First-principles data

HSE06+D3(BJ)//r2SCAN+rVV10 predicts that Ru_4 on low-temperature (α) cristobalite SiO2(101), 4.9 Cl·nm⁻² (most stable configuration found, no reaction with the surface) (remark: the same calculation in r2SCAN+rVV10 missed its lab check; may include a change of the surface itself; rests on an intact structure that is metastable against reacting with the surface) has a binding energy per atom against isolated adatoms (positive if bound) of 1.69 eV, a binding energy per atom against free atoms (positive if bound) of 2.47 eV and an energy to split into adsorbed clusters of 2 and 2 atoms of 4.27 eV.

HSE06 on r2SCAN+rVV10 geometries predicts that a bilayer of H-WSeTe (Se-W-Te from the bottom) on H-WSeTe (Te-W-Se from the bottom) in AbA BcB stacking (sites lettered from the bottom, anions in capitals) (remark: not checked against measurements) has a valence band maximum relative to the vacuum above (at Γ) of -4.473 eV, a share of the valence band maximum on layer 1 from the bottom of 48 %, a share of the valence band maximum on layer 2 from the bottom of 52 %, a conduction band minimum relative to the vacuum above (at K) of -3.165 eV, a share of the conduction band minimum on layer 1 from the bottom of 100 % and a share of the conduction band minimum on layer 2 from the bottom of 0.00 %.

DFT-HSE06 predicts that Rh replacing Ga in CuAu-type In0.5Ga0.5As (total magnetization (μB): 1 for q = +1, 2 for q = 0) (remark: the spin is unsure) has a mass-weighted displacement ΔQ between the charge states (+1/0) of 2.81 amu^½ Å and a largest displacement of an atom between the charge states (+1/0) of 0.12 Å.

r2SCAN molecular dynamics gives one impact of a neutral 5 eV H atom on clean MgO(100) surface (perpendicular impact aimed 1.09 Å off a top O and 1.11 Å off a top Mg, slab held at 0 K, depths counted downward from the highest host atom, negative above it) (remark: one trajectory, not a mean) a depth of the projectile (at 0.3 fs) of -3.11 Å, a depth of the projectile (at 2.3 fs) of -2.48 Å, a depth of the projectile (at 4.3 fs) of -1.85 Å, a depth of the projectile (at 6.3 fs) of -1.22 Å, a depth of the projectile (at 8.6 fs) of -0.61 Å and a depth of the projectile (at 11.4 fs) of -0.12 Å.

PBEsol ΔSCF on r2SCAN+rVV10 geometries predicts that a C atom (in C8H25HfN4; bonded to 3 H and N; one of 8 alike) of reacted Hf(NMe2)4 (turned into C8H25HfN4 (with H from the slab, on F)) on GaN(10-10), with one F on each top Ga and one H on each top N (adsorbed at a surface density of 1.01 × 10¹⁴ per cm²) (remark: its lab check passed, but had no case like this; other products may be lower) has a core-level C 1s binding energy (from the vacuum level of the adsorbate-free surface, calibrated to one measured line) of 291.27 eV.

ωB97X-D3(BJ) gives gaseous GaMe2(hmds)⁻ (doublet, anion of: (bis(trimethylsilyl)amido)dimethylgallium) a Hirshfeld charge on the Ga atom of 0.21 e, a Hirshfeld charge on each methyl ligand of -0.30 e, a Hirshfeld charge on the bis(trimethylsilyl)amido ligand of -0.61 e, a Hirshfeld spin population on the Ga atom of 0.62, a Hirshfeld spin population on each methyl ligand of 0.09 and a Hirshfeld spin population on the bis(trimethylsilyl)amido ligand of 0.19.

HISS + one-dimensional multiphonon theory with HSE06 coupling predicts that the H interstitial next to Ti replacing Hf in monoclinic hafnium(IV) oxide (No. 14) (net magnetization 0 μB (q = +1), 1 μB (q = 0), metastable geometry for q = +1) (remark: other routes probably dominate; such values missed their lab check badly, and real capture can be far faster) has a direct multiphonon capture cross-section at 300 K (electron capture at charge +1) of 2.7e-20 cm².

DFT-HSE06 gives a Si vacancy near the interface of SiO2 on Si0.75Ge0.25(001) strained to Si (3.5 Å into the Si0.75Ge0.25 from interface 1, at a site bonded to 1 Ge + 3 Si, Fermi level at the VBM of Si0.75Ge0.25, against Si) (remark: one site in one model; the defect moves or rebonds away from this site; not checked against measurements) a formation energy (charge +2) of 4.32 eV.

optB88-vdW//rev-vdW-DF2 predicts that WBr5* dissociation into WBr4* and Br* on the Si-terminated (112) surface of tetragonal WSi2 with 6.4 preadsorbed Cl atoms per nm² (surface cell area 1.24 nm²) (remark: the same calculation in rev-vdW-DF2 missed its lab check on clean surfaces' barriers; the surface itself rearranges; the layer rearranges into a higher form than its reference, and a lower one may exist; the layer has a lower arrangement that the search missed; may include a further rebuilding of the surface) has an activation barrier from the adsorbed reactant of 0.16 eV.

r2SCAN+rVV10 gives an unsupported (010) nanosheet comprising 6 cationic layers of orthorhombic Pca21-ZrO2 (polar axis [001], bare (2×1) slab, 2 Al on Zr sites and 1 oxygen vacancy per 54 Å², dopants in the topmost cation layer) (remark: not checked against measurements) a mean effective coordination number of Al of 4.05, a mean bond length of Al of 1.788 Å, a mean Bader charge of Al of 2.48 e, a shortest distance from Al to Al of 3.23 Å, a shortest distance from Al to O vacancy of 2.15 Å and a mean change in the bond vectors far from the dopants of 0.09 Å.

r2SCAN+rVV10 predicts that a free-standing Hf0.5Zr0.5O2 slab (parent phase: antipolar orthorhombic Pbca, orientation: (010), cation layers: 6) (orientation referred to a 10.0 Å × 5.2 Å × 5.1 Å cell, cation planes alternately Hf and Zr, 2 surface O per 51 Å² on each face replaced with 2 F apiece) (remark: not checked against measurements) has a mean bond length of F bound to 2 cations (at the face with the higher vacuum level) of 2.13 Å, a mean Bader charge of F bound to 2 cations (at the face with the higher vacuum level) of -0.75 e, a mean bond length of O bound to 2 cations (at the face with the higher vacuum level) of 1.96 Å, a mean Bader charge of O bound to 2 cations (at the face with the higher vacuum level) of -1.22 e, a mean bond length of O bound to 3 cations (at the face with the higher vacuum level) of 2.11 Å and a mean Bader charge of O bound to 3 cations (at the face with the higher vacuum level) of -1.33 e.

r2SCAN+rVV10 predicts that the reaction Te-O + H2O → Te-OH + H-O of one molecule with one Te-O bond in amorphous phase of TeO2 (attack on Te bonded to 4 O, cleaving one typical 2.02 Å bond to O that bridges 2 Te at 119°) (remark: this method missed its lab check on reaction energies; a learned potential made the glass; the attacked bond doesn't fully break) has a reaction energy (from the free gas and the empty glass, negative if favourable) of 0.37 eV.

DFT-r2SCAN gives In at the coincidence interface of Ru(0001) with O-terminated α-quartz SiO2(0001) (most stable site, one solute atom per 0.82 nm², matched at 13:4 surface cells, rotated by 13.9°, SiO2 strained by -0.9% and -0.9%) (remark: an idealized interface, with no sites tried inside the SiO2) a shortest In-O distance from the solute of 2.29 Å, a shortest In-Ru distance from the solute of 2.81 Å, a shortest In-Si distance from the solute of 3.09 Å, a Bader charge of the In solute of 1.16 e and a Voronoi volume of the In solute of 15.2 Å³.

HSE06 on r2SCAN geometries predicts that an O atom (bonded to 2 Ga and 1 Zn; 1.60 Å from the defect) at interstitial H (charge +1; as a hydroxyl; nearest metals Ga at 2.4 Å, Ga at 2.5 Å, Ga at 2.5 Å, Zn at 3.0 Å and Ga at 3.1 Å) in amorphous Ga-Zn oxide (Ga:Zn = 5:1) (remark: such values missed their lab check; a learned potential made the glass) has a quadrupole coupling C_Q of ¹⁷O of 2.67 MHz.

HSE06 on r2SCAN+rVV10 geometries predicts that antipolar orthorhombic (Pbca) HfO2 co-doped with 3.12 cat.% Sr and 3.12 cat.% Mo (zero external stress, random alloy modelled by one Hf30SrMoO64 SQS) (remark: not checked against measurements) has an energy relative to the polar Pca21 phase of -12.6 meV per formula unit.

HSE06 on r2SCAN geometries gives an O atom (bonded to 2 In and 1 Ga; 3.17 Å from the defect) at an O vacancy holding two H (charge +2; as one H on metal and a hydroxyl; the missing O was bonded to 1 In and 2 Ga; nearest metals Ga at 1.9 Å, In at 1.9 Å, Ga at 3.1 Å, Ga at 3.2 Å and Ga at 3.6 Å) in a-InGaZnO (In:Ga:Zn = 2:3:1) (remark: such values missed their lab check; a learned potential made the glass; includes a lasting rearrangement of the glass) a quadrupole coupling C_Q of ¹⁷O of 5.66 MHz.

PBEsol ΔSCF on r2SCAN+rVV10 geometries predicts that an N atom (in C8H24HfN4; bonded to 2 C and Hf; one of 3 alike) of reacted Hf(NMe2)4 (turned into C8H24ClHfN4 (with Cl from the slab, on Si)) on Cl-terminated Si0.5Ge0.5(100)-(2×1) (one Cl per dimer atom) (adsorbed at a surface density of 0.82 × 10¹⁴ per cm²) (remark: its lab check passed, but had no case like this; one random arrangement of the alloy; other products may be lower) has a core-level N 1s binding energy (from the vacuum level of the adsorbate-free surface, calibrated to one measured line) of 402.93 eV.

optB86b-vdW on r2SCAN geometries predicts that Na migration by the vacancy mechanism in NbSi2 (P6222) (on Si's site, paired with a vacancy of Si) (remark: not checked against measurements) has a solute-vacancy binding energy (positive if they attract) of 0.63 eV.

r2SCAN+rVV10 gives a gain peak (mostly the Si-H stretch of SiH bonded to three Si; the lower in wavenumber of 2 such) in the infrared difference spectrum (after less before, reacting groups only, field normal to the surface, 20 cm-1 line width) of the step Si-H* + Mo(NtBu)2(NMe2)2 → Si-Mo(NtBu)2(NMe2)* + HNMe2 on H-saturated Si(100)-2×1 (two H per dimer, one on each Si) (cell area 1.2 nm²) (remark: the product may have lower forms) a harmonic wavenumber of 2136 cm-1.

optB88-vdW//rev-vdW-DF2 predicts that Ru(CH3C(CH)C(CH2)CH3) adsorbed on Ru/Si-terminated CsCl-type RuSi(110) precovered with 14.4 Si per nm² (surface cell area 0.97 nm²) (remark: the same calculation in rev-vdW-DF2 missed its lab check on clean surfaces; the surface itself rearranges; an adsorbed state may be short-lived) has a formation energy (against Ru(s), CH4(g) and H2(g)) of 4.47 eV.

r2SCAN+rVV10 predicts that an O atom (in CHO2; bonded to C, and to Zn of the surface; one of 2 alike) of reacted HCOOH (split into CHO2 (on Zn) and H (on O)) on ZnO(10-10) (wurtzite, clean surface) (adsorbed at a surface density of 0.75 × 10¹⁴ per cm²) (remark: other products may be lower) has a bond length O-C of 1.25 Å, a bond length O-Zn (to the surface) of 1.98 Å and a height above the adsorbate-free surface's top heavy atom of 1.8 Å.

r2SCAN+rVV10//rev-vdW-DF2 gives Co(acac)2 adsorbed on Si-terminated CoSi2(111) precovered with 2.7 acac per nm² (1.49 nm² cell, acac: acetylacetonate) (remark: the same calculation in rev-vdW-DF2 missed its lab check on clean surfaces; an adsorbed state may be short-lived; the search may have missed a lower arrangement of the layer; may be bound too weakly, as this method favours another spin; it binds differently on the clean surface) a change in adsorption energy from the clean surface (positive if weaker) of 1.49 eV.

DFT-r2SCAN predicts that a substitutional Fe impurity in aluminium (No. 225) (remark: not checked against measurements) has a solution energy (against bulk Fe) of -0.19 eV.

DD-PBE0 on HSE06 geometries predicts that C on N's site next to interstitial H in h-BN (P63/mmc) (at the measured lattice, charge -1, spin 1/2, about C3v symmetry, nucleus: N with 3 B at 1.43 to 1.45 Å, 3.02 Å from the atom with the most spin, mean of 6 alike) (remark: this charge is never the stable one) has an isotropic ¹⁴N hyperfine coupling a of -1.15 MHz, an axial ¹⁴N hyperfine coupling b (A∥ = a + 2b) of 0.10 MHz, a quadrupole coupling eQVzz/h of ¹⁴N of -0.31 MHz and a net spin on the atom (in its Voronoi cell) of 0.000 electrons.